Q: What does r2SCAN+D3(BJ)-ATM give for tetragonal SrZrO3 (space group I4/mcm)?
A: The calculated band gap is 4.3 eV.